Calculations on B₄TaV₃ in Cm, No. 8 (atomic ordering with Imm2 symmetry) with DFT (LDA) (remark: doubtful: it includes the strain energy of another functional's geometry) yield a total energy with respect to the Cm-ordered phase of 0.040 meV atom⁻¹. With DFT-HSE06, we obtain for ordered Ga₀.₂₅Al₀.₇₅P₀.₅Sb₀.₅ in Cm, No. 8 (+3% (001) biaxial strain) a theoretical band gap of 0.70 eV. With DFT (LDA), we obtain for Co₄MnTi in F-43m, No. 216 (+3% (001) biaxial strain) a density of electronic states g(E) within roughly 0.2 eV on either side of the Fermi level of 1.270 states/eV per atom, a spin polarization near the Fermi level of -32.85 %, a maximum local spin moment of 3.079 μ_B, a magnetocrystalline anisotropy per atom (positive favours an easy axis over an easy plane) of 0.014 meV atom⁻¹, a magnetocrystalline anisotropy energy density (positive for an easy axis) of 0.193 MJ/m³ and an atomic orbital magnetic moment (most magnetic element) of 0.036 μ_B. With DFT-r2SCAN, we obtain for ZnFe3S4 in P-43m (remark: not the ground state; doubtful) a VRH Poisson's ratio of 0.355, a polycrystalline P-wave velocity of 4.753 km s⁻¹, a polycrystalline shear wave velocity of 2.252 km s⁻¹ and a θD from the mean sound velocity of 302.0 K.